orthorhombic Na5MgSiAs in Pmma was studied in DFT-PBE, where its density equals 2.02 g/cm^3, its E_hull (compound itself excluded from the hull) equals 28 meV atom⁻¹, its cohesive energy equals 2.02 eV atom⁻¹ and its DOS at the Fermi level equals 0.00 per eV per atom. Within rev-vdW-DF2, orthorhombic GeH2F2 in Fmm2 is found to have a density of 2.82 g/cm^3 and an E_hull (compound itself excluded from the hull) of 93 meV atom⁻¹.